Calculated properties

| formula | space group | system | functional | remark | result |
|---|---|---|---|---|---|
| bare monoclinic-phase HfO₂ (001) substrate | - | O atom (in C6H15O3Si; bonded to C and Si, and to Hf of the surface; O-C 1.45 Å, O-Si 1.63 Å, O-surface Hf 2.68 Å) of reacted Si(OEt)4 (split into C6H15O3Si (on Hf and O) and C2H5O (on Hf)), at a coverage of 0.95/nm² | HSE06 ΔSCF on r²SCAN+rVV10 geometries | not checked against measurements; the surface is metastable, as it has a lower form; other products may be lower | core-level O 1s binding-energy shift (relative to O bonded to C and Si in gaseous Si(OEt)4) 1.21 eV |
| α-quartz O₂Si | P3₂21, No. 154 | F in an interstitial position complexed with S substituting for O, charge +1, C1 symmetry, atom: the defect's F, with 1 S, 7 O and 4 Si as neighbours | r²SCAN | - | single-atom (Einstein) wavenumber (stiffest axis, with all other atoms held) 654 cm-1; single-atom (Einstein) wavenumber (middle axis, with all other atoms held) 310 cm-1; single-atom (Einstein) wavenumber (softest axis, with all other atoms held) 256 cm-1 |